DFT results

| Formula | Symmetry | System | Theory | Remark | Result | experimental value |
|---|---|---|---|---|---|---|
| tetragonal Cl4 Na1 Tl1 | I4₁/a, No. 88 | - | HSE06+BSE | - | E_b (lowest direct exciton) 0.931 eV; first bright exciton energy E_X 2.466 eV | - |
| monoclinic As2 Cs1 O8 Ta1 | C2/m, No. 12 | - | HSE06+BSE | - | E_b (lowest direct exciton) 1.204 eV; first bright exciton energy E_X 3.949 eV; index of refraction at 589 nm (excitons included) 1.852 | - |
| rhombohedral Al1 Ba1 Ga1 O7 Sb2 | R3, No. 146 | - | HSE06+BSE | - | E_b (lowest direct exciton) 0.822 eV; first bright exciton energy E_X 3.790 eV; index of refraction at 589 nm (excitons included) 2.026 | - |
| cubic B1 C4 Cu1 N4 | P4̄3m, No. 215 | - | G0W0+BSE | - | E_b (lowest direct exciton) 1.597 eV; first bright exciton energy E_X 3.622 eV; photon energy at which the absorption coefficient reaches 10 μm⁻¹ 3.497 eV; reflectivity at 589 nm 9.665 %; index of refraction at 589 nm 1.902 | - |
| teepleite (Na₂H₄BO₄Cl) | - | - | G0W0+BSE | - | E_b (lowest direct exciton) 1.231 eV; index of refraction at 589 nm (excitons included) 1.550 | refractive index 1.519 (teepleite, at 589 nm, in the basal plane) |
| ScSH | P-6m2 | (11-20) surface, 3.5 Å film | HSE06+BSE | - | E_b (lowest direct exciton) 0.858 eV | - |
| trigonal O8 Si1 Ti3 | P3m1, No. 156 | - | G0W0+BSE | - | E_b (lowest direct exciton) 1.254 eV; first bright exciton energy E_X 5.500 eV; index of refraction at 589 nm (excitons included) 1.691 | - |
| BaMgS2 | - | (001) film, about 9 Å thick (on the ordered crystal's own axes), with Ca for the outermost Ba | HSE06+BSE | - | E_b (lowest direct exciton) 0.819 eV; first bright exciton energy E_X 2.387 eV | - |
| orthorhombic S4 Sn1 Te1 | Pmn2₁, No. 31 | free-standing 2D crystal, 1 layer thick | HSE06+BSE | - | E_b (lowest direct exciton) 0.490 eV; first bright exciton energy E_X 1.290 eV | - |
| Zn2Ge3O8 | C2/m | (100) surface, 4.8 Å film | HSE06+BSE | - | E_b (lowest direct exciton) 1.603 eV; first bright exciton energy E_X 3.331 eV | - |
| WMoSSe3 | Pmc21 | sheet, 1 layer | HSE06+BSE | - | E_b (lowest direct exciton) 0.505 eV; first bright exciton energy E_X 1.666 eV | - |
| orthorhombic F7 In1 Lu2 | Cmmm, No. 65 | - | HSE06+BSE | doubtful | E_b (lowest direct exciton) 0.995 eV | - |